DFT results

* clean (110) facet of Mo, bis(ethylbenzene)molybdenum adsorbed on a full inhibitor layer of 3-hexyne (bound by hexyne → C6H9* + ½ H2; 3.3 per nm²), A = 1.54 nm² per cell: r2SCAN+rVV10 shortest distance from the molecule's Mo to an inhibitor's H 3.23 Å, height of the precursor's Mo above the undisturbed layer's top heavy atom 3.2 Å, net Bader charge of the adsorbed molecule 0.14 e
* clean (110) facet of W, MoO2Cl2 adsorbed on a full inhibitor layer of butylphosphonic acid (bound by BuPO3H2 → PC4H10O3* + ½ H2; 5.4 per nm²), less one molecule per cell,, A = 1.48 nm² per cell: r2SCAN+rVV10 (remark: it binds more strongly between the inhibitors; the adsorbed precursor is ionized, so this holds only at about one per cell; the reference layer relaxed to a lower form) shortest distance from the molecule's Mo to an inhibitor's H 2.99 Å, height of the precursor's Mo above the undisturbed layer's top heavy atom -0.1 Å, net Bader charge of the adsorbed molecule -0.75 e